TiW5 (space group C2/m) | DFT (PBEsol) | electronic density of states near the Fermi level (within about 0.2 eV) 0.441 states/eV per atom | Hill-averaged shear modulus GH 129.0 GPa | E_VRH 335.8 GPa | Hill-averaged Poisson ratio 0.301 | vL (polycrystal) 5.137 km/s | transverse sound velocity vt of the polycrystalline aggregate 2.740 km/s
SrMg₄Ge₃ (space group P4/mmm) | DFT (r2SCAN) | electronic density of states near the Fermi level (within about 0.2 eV) 0.114 states/eV per atom
Rb₂WBr₆ (space group Fm3̄m), on the lattice of Rb2UBr6 | hybrid DFT (HSE06) | electronic density of states near the Fermi level (within about 0.2 eV) 1.405 states/eV per atom
Ce₂N₂Cl₅ (space group Cmmm) | hybrid DFT (HSE06) | electronic density of states near the Fermi level (within about 0.2 eV) 0.743 states/eV per atom
cubic perovskite SrNbO₃ | DFT (PBEsol) | electronic density of states near the Fermi level (within about 0.2 eV) 0.235 states/eV per atom
SiSe2 (space group Fd-3m) | DFT (PBEsol) | electronic density of states near the Fermi level (within about 0.2 eV) 0.911 states/eV per atom
Ti₂PtPdGa₂ (space group P6̄m2) | HSEsol | electronic density of states near the Fermi level (within about 0.2 eV) 0.429 states/eV per atom
VTe2 (space group R3m), at 0.5 GPa | HSE06+D3(BJ) | electronic density of states near the Fermi level (within about 0.2 eV) 0.121 states/eV per atom | spin polarisation in the vicinity of the Fermi level 92.38 % | highest spin magnetic moment among all atomic sites 1.453 μB
Cd₂Sn₂ZnSe₅ (space group R3m), at 4.5 GPa | LAK | electronic density of states near the Fermi level (within about 0.2 eV) 0.069 states/eV per atom
HfPdNiAl (space group P6̄m2) | DFT (PBEsol) | electronic density of states near the Fermi level (within about 0.2 eV) 0.599 states/eV per atom
Cu₄Sn₂BiSb (space group F222) | DFT (PBEsol) | electronic density of states near the Fermi level (within about 0.2 eV) 0.429 states/eV per atom
WTa₂Mo₂C₅ (space group R3m) | GAM | electronic density of states near the Fermi level (within about 0.2 eV) 0.492 states/eV per atom
Hf₂SnSe₆ (space group C2/m), on the lattice of Ti2SnSe6 | rev-vdW-DF2 | electronic density of states near the Fermi level (within about 0.2 eV) 0.170 states/eV per atom
Pt₂In (space group P6₃/mmc), at 10 GPa | r2SCAN+SOC | electronic density of states near the Fermi level (within about 0.2 eV) 0.276 states/eV per atom
TiTaRuCo₃ (space group R3m) | DFT (PBEsol) | electronic density of states near the Fermi level (within about 0.2 eV) 1.378 states/eV per atom
Hf3Pd2In3 (space group P-62m) | r2SCAN+SOC | electronic density of states near the Fermi level (within about 0.2 eV) 0.602 states/eV per atom
HfNiSi2 (space group Pmn21), on the lattice of NiPtSi2 | hybrid DFT (HSE06) | electronic density of states near the Fermi level (within about 0.2 eV) 0.208 states/eV per atom
Rh₂CuAl₃ (space group P4/mmm) | DFT (r2SCAN) | electronic density of states near the Fermi level (within about 0.2 eV) 0.225 states/eV per atom | Hill-averaged shear modulus GH 97.77 GPa | E_VRH 249.2 GPa | C11 299.3 GPa | C12 129.7 GPa | C13 135.8 GPa
ordered Hf₂Te₂.₅S₀.₅ (space group C2/m) | DFT (r2SCAN) | electronic density of states near the Fermi level (within about 0.2 eV) 0.307 states/eV per atom
CoAl₅ (space group P4/mmm), on the lattice of AgAl5 | DFT (PBEsol) | electronic density of states near the Fermi level (within about 0.2 eV) 0.489 states/eV per atom
Pt7Pd (space group Fm-3m) | hybrid DFT (HSE06) | electronic density of states near the Fermi level (within about 0.2 eV) 0.998 states/eV per atom
Ag₄MoTe₄ (space group I4̄2m) | vdW-DF-C09 | electronic density of states near the Fermi level (within about 0.2 eV) 0.349 states/eV per atom | spin polarisation in the vicinity of the Fermi level 98.43 % | highest spin magnetic moment among all atomic sites 1.755 μB
InS (space group Fm3̄m), at 1.5 GPa | hybrid DFT (HSE06) | electronic density of states near the Fermi level (within about 0.2 eV) 0.413 states/eV per atom | average Fermi velocity 9.038 10⁵ m/s
PtTi7 (space group Fm-3m) | rMS-RPBEl (remark: doubtful: the average over energy may be far from the value at the Fermi level itself, and can even change the other way) | electronic density of states near the Fermi level (within about 0.2 eV) 1.617 states/eV per atom
CoAg₄Cu₃ (space group P3m1) | DFT-LDA | electronic density of states near the Fermi level (within about 0.2 eV) 0.554 states/eV per atom | spin polarisation in the vicinity of the Fermi level -46.45 % | highest spin magnetic moment among all atomic sites 1.731 μB
alpha-ThSi2-type SrSi₂ | DFT (PBEsol) | electronic density of states near the Fermi level (within about 0.2 eV) 0.281 states/eV per atom
Ir₂AgZn₅ (space group I4/mmm), -1% uniaxial strain along [100] | DFT (r2SCAN) | electronic density of states near the Fermi level (within about 0.2 eV) 0.355 states/eV per atom | energy relative to the unstrained structure 0.856 meV per atom | stress along the uniaxial loading direction (positive for tension) -2.072 GPa
Sb₃S₄ (space group R3̄m) | HSE06+D3(BJ) | electronic density of states near the Fermi level (within about 0.2 eV) 0.289 states/eV per atom
NiAg3Cu4 (space group Pmm2) | DFT (PBEsol) | electronic density of states near the Fermi level (within about 0.2 eV) 0.312 states/eV per atom
Y₂Ni₃ZnGe₄ (space group P4̄m2), at 4 GPa | DFT (r2SCAN) | electronic density of states near the Fermi level (within about 0.2 eV) 0.332 states/eV per atom
La₂Nb₂C₃ (space group C2/m) | DFT (PBEsol) | electronic density of states near the Fermi level (within about 0.2 eV) 0.747 states/eV per atom
FeCo₂PtNi₄ (space group Pmmm) | HISS | electronic density of states near the Fermi level (within about 0.2 eV) 0.219 states/eV per atom | spin polarisation in the vicinity of the Fermi level -32.82 % | highest spin magnetic moment among all atomic sites 3.430 μB